Ir in Fm-3m, S on Ir's site at the 1/2⟨110⟩ 60° dislocation, Burgers vector 1/2⟨110⟩, line along ⟨110⟩, glide plane (111), one defect per 8.1 Å of line by r2SCAN on PBEsol geometries (remark: this method missed its lab check in other metals) => binding energy to the dislocation (positive = attractive) 1.49 eV
elemental rhodium in Fm-3m, Rh-site Ru impurity at the edge dislocation (b = 1/2⟨110⟩), slip vector 1/2⟨110⟩ on (111), line sense along ⟨112⟩, one defect per 9.3 Å of dislocation length by RPBE on PBEsol geometries (remark: the same calculation in r2SCAN missed its lab check in other metals; only the best place tried, as it's hardly bound or is repelled) => binding energy to the dislocation (positive = attractive) 0.02 eV
wolfram in Im-3m, Ru_W at the 1/2⟨111⟩ screw dislocation, dislocation with b = 1/2⟨111⟩ lying along ⟨111⟩, defect–image distance 8.2 Å along the line by r2SCAN on PBEsol geometries (remark: this method missed its lab check) => binding energy to the dislocation (positive = attractive) 0.76 eV
elemental silicon in Fd-3m, nitrogen interstitial at the Lomer edge dislocation, Burgers vector 1/2⟨110⟩, line along ⟨110⟩, glide plane (001), core structure: 5/7 ring, one defect per 15.4 Å of line by r²SCAN (remark: this method missed its lab check; the crystal between the cell's cores is strongly sheared) => dislocation binding energy for a Fermi level 0.21 eV above the valence band maximum, positive if attractive 1.77 eV, dislocation binding energy for a Fermi level 0.54 eV above the valence band maximum, positive if attractive 2.03 eV
copper in Fm-3m, Cu-site V impurity at the edge dislocation (b = 1/2⟨110⟩), slip vector 1/2⟨110⟩ on (111), line sense along ⟨112⟩, one defect per 8.7 Å of dislocation length by PBEsol (remark: the same calculation in r2SCAN missed its lab check) => binding energy to the dislocation (positive = attractive) 0.10 eV
aluminium nitride in P63mc, Ga substituting for Al at an a-type threading edge dislocation (TED), Burgers vector 1/3⟨11-20⟩, line along [0001], glide plane (1-100), core structure: 4 ring, one defect per 10.0 Å of line by dielectric-dependent r2SCAN hybrid on r2SCAN geometries (remark: the same calculation in r2SCAN missed its lab check in Si; the clean core has a lower form, which was corrected for; the core shifts or is rebuilt, so it depends on the defects' spacing) => segregation energy to the dislocation for charge state 0, sign chosen so that positive means attraction 0.38 eV
elemental ruthenium in P63/mmc, substitutional W solute on the Ru site at the core of a basal-slip ⟨a⟩ edge dislocation, b = 1/3⟨11-20⟩, line direction ⟨1-100⟩, slip plane (0001), one defect per 9.3 Å of dislocation line by r2SCAN on PBEsol geometries (remark: this method missed its lab check in other metals) => binding energy to the dislocation (positive = attractive) 0.44 eV
Al in Fm-3m, Hf on Al's site at the 1/2⟨110⟩ edge dislocation, Burgers vector 1/2⟨110⟩, line along ⟨112⟩, glide plane (111), one defect per 9.8 Å of line by PBEsol (remark: the same calculation in r2SCAN missed its lab check) => binding energy to the dislocation (positive = attractive) 0.15 eV
gallium mononitride in P63mc, P_N at an (a+c)-type threading mixed dislocation, 1/3⟨11-23⟩(1-100) slip system, dislocation line along [0001], lowest-energy core configuration found, 1 defect per 10.4 Å of dislocation length by HSE06 on r2SCAN geometries (remark: the same calculation in r2SCAN missed its lab check in Si; the core shifts or is rebuilt, so it depends on the defects' spacing; may not be converged with the cell's size; the clean core glided as it trapped holes) => dislocation binding energy for a Fermi level 1 eV above the valence band maximum, positive if attractive 3.98 eV, dislocation binding energy for a Fermi level 2.79 eV above the valence band maximum, positive if attractive 3.17 eV
SiC in P63mc, Si vacancy at the Si core of the basal 30° Shockley partial, 4H polytype, Burgers vector 1/3⟨1-100⟩, line along ⟨11-20⟩, glide plane (0001), core structure: glide set, with its core atoms paired along the line, one defect per 12.3 Å of line by HSE06 on r2SCAN geometries (remark: the same calculation in r2SCAN missed its lab check in Si; a neighbour fills the vacancy at the core or in the bulk) => segregation energy to the dislocation for charge state +1, sign chosen so that positive means attraction 2.20 eV, segregation energy to the dislocation for charge state +2, sign chosen so that positive means attraction 1.98 eV, segregation energy to the dislocation for charge state -1, sign chosen so that positive means attraction 2.80 eV, segregation energy to the dislocation for charge state -2, sign chosen so that positive means attraction 2.90 eV
elemental tantalum in Im-3m, Ta vacancy at the 1/2⟨111⟩ 71° mixed dislocation, slip vector 1/2⟨111⟩ on (110), line sense along ⟨111⟩, one defect per 8.5 Å of dislocation length by r2SCAN on PBEsol geometries (remark: this method missed its lab check) => binding energy to the dislocation (positive = attractive) 2.02 eV
gallium monoarsenide in F-43m, S_As at the As core of the perfect 60° dislocation, Burgers vector 1/2⟨110⟩, line along ⟨110⟩, glide plane (111), core structure: glide set, with a 5/7 ring and a single period, one defect per 16.0 Å of line by r²SCAN (remark: this method missed its lab check in Si; includes the potential of a charged line, which depends on the cell) => dislocation binding energy for a Fermi level 0.16 eV above the valence band maximum, positive if attractive 0.58 eV, dislocation binding energy for a Fermi level 0.72 eV above the valence band maximum, positive if attractive 0.59 eV
molybdenum in Im-3m, substitutional Mn on the Mo site at an edge dislocation with a ⟨100⟩ Burgers vector, dislocation with b = ⟨100⟩ lying along ⟨011⟩ in the (011) slip plane, defect–image distance 8.9 Å along the line by PBEsol (remark: the same calculation in r2SCAN missed its lab check in other metals) => binding energy to the dislocation (positive = attractive) 1.59 eV
carbon in Fd-3m, B dopant on the C lattice site at the positive (interstitial) Frank partial, Burgers vector 1/3⟨111⟩, line along ⟨110⟩, fault plane (111), core structure: 5/7 ring, with every atom fourfold, one defect per 10.1 Å of line by r²SCAN (remark: this method missed its lab check in Si) => segregation energy to the dislocation for charge state -1, sign chosen so that positive means attraction 1.08 eV